DFT results

According to DFT-HSE06, trigonal Au2Se in P-3m1, no. 164 has a density of states within about 0.2 eV of the Fermi energy of 0.438 states/eV per atom and a mean magnitude of the group velocity on the Fermi surface of 9.211 10⁵ m/s.
At the MACE-MPA-0 (machine-learned potential) level, W2MnCr3 in Amm2 shows a bulk modulus B of 254 GPa.